According to DFT-HSE06, a sodium atom occupying a nickel lattice site in L12 FeNi₃ [Pm3̄m, No. 221] (1 of 24 replaced) (remark: doubtful: it includes the strain energy of another functional's geometry) has an energy of substitution of 2.93 eV.